Calculations on Ru_Mo in MoSi2(10-11) (hexagonal, Si termination, site depth 4.6 Å) with r2SCAN+rVV10 on rescaled rev-vdW-DF2 geometries (remark: the same calculation in rev-vdW-DF2 missed its lab check on pure metals) yield a substitution energy (Ru taken from solid Ru, Mo returned to solid Mo) of 0.14 eV.
Calculations on Rh on Si's site in zinc-blende SiGe (F-43m) (an ordered alloy, charge -1, atom: Ge with 1 Rh at 2.36 Å and 3 Si at 2.42 to 2.43 Å, 2.4 Å from the defect) with PBEsol ΔSCF on r2SCAN geometries (remark: such values missed their lab check; metastable, as the same atoms form a lower defect; one k-point can split like atoms by about 0.3 eV) yield a core-level Ge 2p binding-energy shift (relative to the perfect crystal) of -0.43 eV.
Calculations on the reaction Si-O + HBr → Si-Br + H-O of one molecule with one Si-O bond in SiO2 (amorphous) (single typical site: bond length 1.6 Å, Si under attack with 4 O neighbors, departing O with 2 Si neighbors and a bond angle of 165°) with r2SCAN+rVV10 (remark: this method missed its lab check on reaction energies; a learned potential made the glass; the attacked bond doesn't fully break) yield a free energy of reaction (each gas at 1 bar, 25 °C) of 1.82 eV, a free energy of reaction (each gas at 1 bar, 400 °C) of 2.41 eV and a free energy of reaction (each gas at 1 bar, 900 °C) of 3.17 eV.
With B2GP-PLYP-D3(BJ)//ωB97X-D3(BJ), we obtain for the gas-phase dissociative electron attachment e⁻ + Ge(iPr)Cl3 → Ge(iPr)Cl2⁻ + Cl (remark: not checked against measurements) a thermochemical threshold energy at 0 K of 1.19 eV.